DFT results

With r2SCAN+rVV10, we obtain for orthorhombic CsAgAt2 [Cmcm, no. 63] a density of 6.42 g/cc. Calculations on monoclinic thallium silver bismuth fluoride (Tl2AgBiF6) [P2_1/c, no. 14] with DFT-r2SCAN yield a density of 7.35 g/cc, a ΔE vs. competing phases of 61 meV per atom and an E_coh per atom of 3.46 eV atom⁻¹.